DFT results

According to HSE06 hybrid DFT, the trigonal MgPbS3Sn (11-20) surface (space group P3m1) (5.9 Å thin film) has an ionisation energy of 4.5 eV.

According to DFT (PBEsol), the (100) surface of LuAgTe2 (space group P-421m) (10.3 Å film) has an ionisation energy of 5.2 eV.